compound, space group, system, functional, remark, defect formation energy [eV]
O4SiZn2, I-42d, "neutral Cu in an interstitial position, 28-atom cell, from the pure elements", rev-vdW-DF2, doubtful: it includes the strain energy of another functional's geometry, 3.60